Calculated properties

At the r2SCAN ΔSCF on r2SCAN+rVV10 geometries level, a C atom (bonded to 3 H and C) of intact adsorbed BuPO3H2 on bare Cu(111) surface (0.67 nm⁻² coverage) (remark: its lab check passed, but had no case like this) shows a core-level C 1s binding energy (from the Fermi level, calibrated to one measured line) of 284.52 eV.
At the r2SCAN+rVV10//rev-vdW-DF2 level, Si$_{3}$H$_{8}$ adsorbed on Cl-precovered (9.1 nm⁻²) Si-terminated NbSi$_{2}$(10$\bar{1}$2) (periodic surface cell of 1.53 square nanometres) (remark: the same calculation in rev-vdW-DF2 missed its lab check on clean surfaces; the surface itself rearranges; an adsorbed state may be short-lived; it may split as it lands; the layer has a lower arrangement that the search missed; the search may have missed a lower arrangement of the layer; may include a further rebuilding of the surface) shows an adsorption energy (negative if bound) of -0.48 eV.
According to ωB97X-D3(BJ), the gas-phase oxidative addition Ir(C2H4)Cp + N2H4 → Ir(C2H4)(NH2)2Cp has a Hirshfeld charge on the Ir in the first reactant of 0.16 e, a N-N distance (reacting bond in the second reactant) of 1.42 Å, a N-N Mayer bond order (reacting bond in the second reactant) of 1.08 and a Hirshfeld charge on the N at the reaction site in the second reactant of -0.23 e.
At the HSE06 hybrid DFT level, Ir$_\text{Al}$ in alpha-Al$_{2}$O$_{3}$ in R$\bar{3}$c, rhombohedral (charge +1, spin 1/2, about C3 symmetry, nucleus: Al with 6 O at 1.83 to 2.01 Å, 2.85 Å from the atom with the most spin, mean of 3 alike) shows a quadrupole coupling eQVzz/h of ²⁷Al of -2.68 MHz, a field-gradient asymmetry η of 0.15, a net spin on the atom (in its Voronoi cell) of 0.001 electrons and a net s spin on the atom (in its PAW sphere) of 0.001 electrons.
At the r2SCAN on r2SCAN+rVV10 geometries level, the reaction Si-CH3 + H2S → Si-SH + CH4 of one molecule with one Si-CH3 bond in a-SiC:H with 42 at.% H (modeled as Si$_{40}$C$_{44}$H$_{60}$) (at a representative 1.88 Å Si–C bond, with the attacked Si coordinated by 4 C, and the leaving C by 3 H and 1 Si at 106°, 108° and 120° to that bond) (remark: not checked against measurements; the glass is a bond-switching model) shows an energy of the molecule beside the bond before it reacts (relative to the free gas and the empty glass) of 0.83 eV.
According to HSE06 hybrid DFT, the Ge$_\text{Al}$–O$_\text{N}$ complex in 2H-AlN (charge +1, spin 1/2, about Cs symmetry, nucleus: O with 3 Al at 1.83 to 1.84 Å, part of the defect, 2.48 Å from the atom with the most spin) (remark: this charge is never the stable one) has a net p spin on the atom (in its PAW sphere) of 0.111 electrons.
At the r2SCAN molecular dynamics level, the recoil ejection of H from the surface of SiO$_{2}$ (α-cristobalite) (101) having 4.9 F per nm², with HF added at 4.9 per nm² (kick along the outward normal to the H atom and not to its ligands, which has 1 H-F bond to the surface or its ligands and lies 1.16 Å below the highest atom, 1.63 nm² cell at 0 K, one trajectory after a recoil of 7.445 eV, the departing fragment being the kicked atoms with any ligands that hung on them, less any that have broken away) shows a rise of the departing fragment (at 28.71 fs) of 0.51 Å.
According to r2SCAN+rVV10 on rev-vdW-DF2 geometries, an ordered monolayer of the amine C18H39N (R-NH2 → RNH2*, R = octadecyl) on bare GaN(10-10) (4.06 molecules per nm², 2 per cell) (remark: this kind of calculation missed its lab check; such changes were mostly too negative; protons moved, so the layer isn't quite the equation's product) has a change in work function on coating (the step in the vacuum level, with no band bending) of -1.64 eV.
At the RPBE//rev-vdW-DF2 level, CH$_{3}$OH* on Ir(211) with C5H5 preadsorbed at 1.6 nm⁻² (periodic surface cell of 1.82 square nanometres) (remark: the same calculation in rev-vdW-DF2 missed its lab check on clean surfaces) shows an adsorption energy (negative if bound) of -0.07 eV.
At the r2SCAN+rVV10 level, one Ne atom in amorphous HfAl2O5 (at one cell's lowest site, centred 2.23 Å from the nearest atom of the undisturbed glass, closest contact Ne to O 2.37 Å, at rest) (remark: a learned potential made the glass) shows a Bader charge of Ne of -0.06 e, a largest displacement of an atom of the glass of 0.24 Å and a strain energy of the glass of 0.17 eV.
According to r2SCAN meta-GGA, vacancy-assisted Li migration in ZrSi$_{2}$ in Cmcm, orthorhombic (Si-site substitution with a V_Si partner, c < a < b setting) (remark: this method missed its lab check) has an activation energy of diffusion at a fixed vacancy concentration of 1.44 eV.
At the HSE06 on r2SCAN geometries level, an O atom (bonded to 2 In and 2 Zn; 3.71 Å from the defect) at interstitial H (charge -1; as a hydroxyl; nearest metals In at 2.3 Å, Zn at 2.5 Å, In at 2.5 Å, In at 2.7 Å and Zn at 3.0 Å) in amorphous In-Ga-Zn oxide (In:Ga:Zn = 5:1:3) (remark: such values missed their lab check; a learned potential made the glass; metals trap two of the electrons, and in HSE06 such forms are almost never as stable as charge +1; includes a lasting rearrangement of the glass) shows a quadrupole coupling C_Q of ¹⁷O of 5.08 MHz.
At the r2SCAN+rVV10 level, B$_\text{i}$ in GeAsSe in Pnna, orthorhombic shows a Bader charge of the B atom (defect charge 0) of -0.17 e, a Bader charge of the B atom (defect charge -1) of -0.18 e, a Bader charge of the B atom (defect charge -2) of -0.17 e and a Bader charge of the B atom (defect charge -3) of -0.17 e.
According to r2SCAN+rVV10, the ligand transfer F* + HCOOH → HCOO* + HF, which hands HCOO to a top Zr atom (originally bonded to 6 F) on β-ZrF$_{4}$ (100) facet (in-plane supercell area: 1.54 nm2) (remark: the saddle may be that of another motion) has a Bader charge of the reacting Zr atom at the transition state of 2.87 e, a Bader charge of the reacting F atom at the transition state of -0.76 e and a Bader charge of the reacting H atom at the transition state of 0.78 e.
At the r2SCAN meta-GGA level, (101) cleavage of PtSi in Pnma, orthorhombic (MnP structure, setting with c > a > b, interlayer spacing 0.78 Å at the cut, Si termination on both surfaces) (remark: in r2SCAN the structure is unstable, or nearly so, even before it's strained) shows a rigid separation energy (at a rigid opening of 1.05 Å) of 2.279 J/m², a rigid separation energy (at a rigid opening of 1.4 Å) of 2.713 J/m², a rigid separation energy (at a rigid opening of 1.9 Å) of 2.981 J/m², a rigid separation energy (at a rigid opening of 2.6 Å) of 3.135 J/m², a rigid separation energy (at a rigid opening of 3.6 Å) of 3.219 J/m² and a rigid separation energy (rigidly separated, far apart) of 3.256 J/m².
At the r2SCAN meta-GGA level, an additional H atom in a-Ta$_{4}$N (single cell, highest saddle point on the lowest-barrier percolation path, Ta neighbors at 1.83, 1.92 and 1.95 Å) (remark: a learned potential made the glass) shows an imaginary vibrational frequency of H in the fixed host (lowest of three modes) of 452 cm⁻¹, a vibrational frequency of H in the fixed host (middle of three modes) of 1252 cm⁻¹ and a vibrational frequency of H in the fixed host (highest of three modes) of 1891 cm⁻¹.